First-principles data

Calculations on RuC<sub>2</sub> (#59) with GGA-PBEsol yield a lowest zone-center optical phonon frequency (negative if imaginary) of 125.9 cm^-1.
With PW91, we obtain for the Tl<sub>2</sub>CdGeTe<sub>4</sub>(100) surface (#121) (4.2 Å thick film) a theoretical bandgap of 0.60 eV.
Calculations on the (100) surface of InGa4As5 (Imm2) (8.3 Å film) with HSE06 yield a theoretical E<sub>g</sub>^dir of 1.711 eV. In the lab, Ga0.8In0.2As (alloy, F-43m) shows a band gap of 1.13 eV (film, 300 K, direct; epitaxial single crystal on (100) GaAs, n = 1e17-1e18 cm-3, electroreflectance).
With GGA-PBEsol, we obtain for the ordered Sc<sub>0.8</sub>In<sub>0.2</sub>N(110) surface (#139) (4.5 Å thick film) an electron affinity (EA) of 2.66 eV.
Calculations on Ag<sub>6</sub>Al<sub>5</sub>InO<sub>12</sub> (#162) with HSEsol (remark: doubtful: it includes the strain energy of another functional's geometry) yield an AgInO<sub>2</sub>–AgAlO<sub>2</sub> mixing energy (P63/mmc endmembers as reference) of 29.29 meV per atom.
Calculations on phosphorus at the nitrogen position (P<sub>N</sub>) in BC<sub>2</sub>N (#17) (doped at 1 in 8, biaxially strained by -0.8% in the (010) plane) with WC yield a theoretical widest gap in the density of states around E<sub>F</sub> of 1.423 eV and a theoretical ε(lowest unoccupied) − ε(highest occupied) of 1.423 eV. When undoped BC2N (phase not stated) is measured, the band gap is 2.0 eV.
With rev-vdW-DF2, we obtain for a neutral Nb interstitial in PdTaNbS6 (Cm) (27-atom cell) a density of states within about 0.4 eV of the Fermi energy of 0.309 states/eV per atom.
With r²SCAN, we obtain for ordered Zr<sub>0.5</sub>Ti<sub>0.5</sub>N (#123) (remark: doubtful: it includes the strain energy of another functional's geometry) a formation enthalpy of -1.87 eV atom⁻¹.